crystal & case & functional & remark & result \\
\hline
Ru(0001) surface with a 1/4 ML p(2×2) oxygen adlayer in hcp hollow sites & N atom (bonded to 3 C and Al) of intact adsorbed AlH3(NMe3), 0.99 nm⁻² coverage & RPBE ΔSCF on r2SCAN+rVV10 geometries & not checked against measurements; at best metastable, as a reacted form is lower; the hole is probably overscreened in this small cell & core-level N 1s binding-energy shift (relative to N bonded to 3 C and Al in gaseous AlH3(NMe3), after adding the adsorbate-free surface's work function) -1.21 eV \\
amorphous SiO2 with 4.1 OH per nm² & N atom (in a molecule with no bond to the surface; bonded to 2 C; accepting an H bond from O) of intact adsorbed pyridine, coverage 0.69 per nm² & HSE06 ΔSCF on r2SCAN+rVV10 geometries & not checked against measurements; one small patch, and a learned potential made the glass; the surface is metastable, as it has a lower form & core-level N 1s binding-energy shift (relative to N bonded to 2 C in gaseous pyridine) 0.40 eV \\